Computed values

[PET-OMat-S (machine-learned potential)] cubic ordered ZnTe0.25Se0.75 in P-43m: lowest optical-branch frequency at the BZ center (negative for an imaginary mode) = 63.49 cm^-1